DFT results

Sr2IrPt (space group R3m)
functional: GGA-PBEsol
lattice parameter a: 4.373 angstrom
cell parameter along the c axis: 23.77 angstrom
theoretical density: 7.120 g/cm³
⟨dNN⟩: 2.842 angstrom
mean Pt–neighbor distance (3 nearest neighbors): 2.525 angstrom

Ba2SiSe5 (space group Cm)
functional: GGA-PBEsol
lattice parameter a: 8.533 angstrom
cell parameter along the b axis: 10.37 angstrom
cell parameter along the c axis: 6.835 angstrom
theoretical density: 4.873 g/cm³
⟨dNN⟩: 2.541 angstrom
β angle of the conventional unit cell: 128.2 deg

HfZrTa4 (space group F-43m), V substituting for Hf, 1 in 4
functional: r²SCAN
lattice parameter a: 7.829 angstrom
mean dopant–neighbour distance over the 16 closest atoms: 3.310 angstrom
relative change in mean atomic volume: -0.209 %

Cd2OsC6N6 (space group P-31m)
functional: r²SCAN
lattice parameter a: 6.362 angstrom
cell parameter along the c axis: 6.617 angstrom